First-principles data

r2SCAN run on rutile (TiO2), bismuth substituting for titanium (Bi_{Ti}) finished: Bader charge on Bi for defect charge state q = +1 = 2.74 e, Bader charge on Bi for defect charge state q = -1 = 2.12 e
HSE06 on r2SCAN geometries run on melt-quenched amorphous InGaZnO4 (quench rate 3 K/ps), H atom (neighbours Zn at 1.82 Å (which has 4 O); nearest O at 2.52 and 2.54 Å) with the most spin in its sphere at interstitial H (charge 0; as H on metal; nearest metals Zn at 1.8 Å, Ga at 2.7 Å, Zn at 2.8 Å, Ga at 3.1 Å and Ga at 3.2 Å) (remark: a learned potential made the glass; this form is never the stable one in HSE06) finished: s-orbital spin population in the atom's PAW sphere = 0.320 electrons
transition-state theory on optB88-vdW//r2SCAN+rVV10 (no better than guessing on published processes) run on clean Ru(0001) surface versus an a-SiO2 surface with 4.1 OH groups per nm², initial uptake of tricarbonyl(1,3-cyclohexadiene)ruthenium after the inhibitor trimethoxy(propyl)silane (100 Pa; a full layer wherever it stays), precursor gas at 10 Pa (remark: r2SCAN+rVV10 missed its lab check on sticking probabilities; first steps on ideal surfaces, not a film's selectivity; one patch of a glass that a learned potential made; the limits are for a further step that takes 1 s or no time; the slab has a lower form; this approach missed its lab check on selectivity; uptake on Ru(0001) is rough; uptake on SiO2 may be too low) finished: lower bound on the uptake rate on Ru(0001) relative to that on SiO2 at 150 °C, as log10 = -13.1, upper bound of log_10(r_Ru(0001)/r_SiO2), r = uptake rate, at 150 °C = -4.6
LC-ωPBE run on Si DB with Si_2O backbonding near the interface of HfO2/SiO2/Si(001), 0.6 Å into the Si from interface 1, the upper (001) face of Si against SiO2, total charge 0, reaction: Si• + H2S → Si-SH + H (remark: one path at one site in one model; the released atom ends up bonded, not free; more than one step, with one saddle converged; not checked against measurements) finished: forward energy barrier = 0.37 eV, reverse reaction barrier = 1.48 eV
r2SCAN run on clean TiN(100) surface after addition of 5.6 O/nm², recoil ejection of O from the surface, outermost O atom with 2 O-Ti bonds to the surface, recoil along the outward surface normal, 0.71 nm² cell, 0 K finished: mean length of its O-Ti bonds to the surface (before the kick) = 1.82 Å, Bader effective charge of the struck oxygen atom before momentum transfer = -1.09 e, pre-recoil average Bader net charge of the titanium atoms bonded to it = 2.03 e
B3LYP-D4/C-PCM run on first transition state in the aqueous cleavage of the Sc-N bond of Sc(OH)2(H2O)-NHSc(OH)2(H2O) (a cluster model of ScN) by H2O2 (keeping its O-O bond), 3 further explicit waters, etchant at 1 mol/L, a path on which the metal first binds the new group; at this point: Sc-O forms finished: length of the Sc–N bond to the leaving group = 2.209 Å, absolute value of the imaginary frequency = 83 cm-1, incipient Sc–O bond length = 3.218 Å, ∠(incoming group···central atom–leaving group) = 98 degrees
LAK + Boltzmann transport with a constant relaxation time run on CaCu5-type SrPt5, r2SCAN lattice parameters and atomic positions (remark: the same calculation in r2SCAN missed its lab check on Hall coefficients for a constant mean free path; the mean Hall coefficient's sign depends on the scattering that is assumed) finished: weak-field ordinary Hall coefficient at 295 K with the magnetic field along the a axis = 0.662 ×10⁻¹⁰ m³/C, low-field ordinary R_H (295 K, H ∥ c) = 2.58 ×10⁻¹⁰ m³/C, orientationally averaged weak-field ordinary Hall coefficient at 295 K = 1.30 ×10⁻¹⁰ m³/C
rev-vdW-DF2 run on decomposition of surface-bound CH3CO to CH3C* and O* on Ru/Si-terminated CsCl-type RuSi (110) (remark: this method missed its lab check) finished: E_a from the adsorbed reactant = 1.13 eV
r2SCAN on r2SCAN+rVV10 geometries run on freestanding polar orthorhombic (Pmn2_1) HfO2 (011) slab with 5 cation layers, 3.4 × 5.1 × 3.8 Å cell setting, extra F⁻ on the positive side and F in place of O on the negative side, 1 each per 43 Å² cell (remark: not checked against measurements) finished: total energy of the corresponding bulk phase relative to the bulk m-phase (P21/c) = 125.0 meV per cation
r2SCAN+rVV10 run on rutile-structured TiO2 with Ti-site co-substitution of 2 Ga and 1 W per 8-f.u. supercell, stress-free C2 structure, lowest-energy arrangement identified (remark: not checked against measurements) finished: average Ti bond length = 1.945 Å, shortest bond distance involving titanium = 1.847 Å, effective coordination number (ECN) of titanium = 5.7, Δr_max(Ti) from the ideal site = 0.14 Å, average W bond length = 1.908 Å, shortest bond distance involving tungsten = 1.852 Å
detailed balance with unit sticking on r2SCAN+rVV10//rev-vdW-DF2 run on CH3F on Al/Ni-terminated NiAl(110) (remark: the same calculation in rev-vdW-DF2 missed its lab check on binding energies) finished: log10(k_des/s⁻¹) at 200 °C = 11.8, log10(k_des/s⁻¹) at 300 °C = 12.1, log10(k_des/s⁻¹) at 400 °C = 12.4
CCSD(T)//ωB97X-D3(BJ) run on gas-phase dissociative ionization e⁻ + WO2Me → WO2⁺ + CH3 + 2 e⁻ (remark: not checked against measurements; some of this molecule's thresholds have a large triples correction) finished: E_th (thermochemical, 0 K) = 11.95 eV
transition-state theory with Eckart tunneling on CCSD(T)//ωB97X-D3(BJ) run on reaction of TiI4 with H2O2 to form Ti(OOH)I3 and HI in the gas phase (remark: the same calculation in ωB97M-V missed its lab check on rates; its basis overbinds saddles with such heavy atoms, so the barrier is probably too low) finished: log₁₀[k_∞(100 °C)/(cm³ molec⁻¹ s⁻¹)] = -16.0, log₁₀[k_∞(200 °C)/(cm³ molec⁻¹ s⁻¹)] = -15.6, log₁₀[k_∞(300 °C)/(cm³ molec⁻¹ s⁻¹)] = -15.3, log₁₀[k_∞(400 °C)/(cm³ molec⁻¹ s⁻¹)] = -15.1
transition-state theory on HSE06-D3(BJ)//r2SCAN+rVV10 run on clean Ge(001)-2x1, reaction Ge2H6(g) → Ge2H5* + H* (dissociative adsorption) at the two atoms of one dimer (bare Ge and bare Ge), slab model with a 2.56 nm² lateral cell (remark: r2SCAN+rVV10 missed its lab check on barriers) finished: log₁₀ of the rate of crossing the barrier from the gas, per free site, in s⁻¹, at p = 1 Torr and T = 300 °C = 2.1, log₁₀ of the rate of crossing the barrier from the gas, per free site, in s⁻¹, at p = 1 Torr and T = 400 °C = 2.0, log₁₀ of the rate of crossing the barrier from the gas, per free site, in s⁻¹, at p = 1 Torr and T = 500 °C = 1.9, log₁₀ of the first-order rate constant for reaction from the adsorbed state, in s⁻¹, at 300 °C = 6.6, log₁₀ of the first-order rate constant for reaction from the adsorbed state, in s⁻¹, at 400 °C = 7.4, log₁₀ of the first-order rate constant for reaction from the adsorbed state, in s⁻¹, at 500 °C = 8.0
CCSD(T)//ωB97X-D3(BJ) run on gaseous B(SH)3, name: tris(sulfanyl)borane (remark: not checked against measurements) finished: vertical IP = 9.88 eV, adiabatic ionization energy (AIE) = 9.72 eV
r2SCAN run on amorphous InGaZnO_x (In/Ga/Zn molar ratio 1/4/1), O atom (bonded to 3 Ga; 3.30 Å from the defect) at an O vacancy (charge 0; the missing O was bonded to 1 In and 2 Ga; nearest metals Ga at 1.3 Å, Ga at 1.7 Å, In at 2.5 Å, Ga at 3.1 Å and Ga at 3.4 Å) (remark: not checked against measurements; a learned potential made the glass; with the core hole its sign may differ) finished: O 1s binding energy shift in the initial-state approximation, relative to the O mean in the pristine film = -0.76 eV, initial-state ΔBE(O 1s) vs. the same atom without the defect = 0.01 eV